## Ru5Pt2Si2Ge2 (space group P3m1, No. 156)
PET-OMat-S (machine-learned potential) results
shear modulus (VRH average): 27.57 GPa
Hill-averaged Young's modulus: 78.91 GPa
stiffness matrix element C11: 300.2 GPa
stiffness matrix element C12: 199.0 GPa
stiffness matrix element C13: 141.5 GPa
stiffness matrix element C33: 210.8 GPa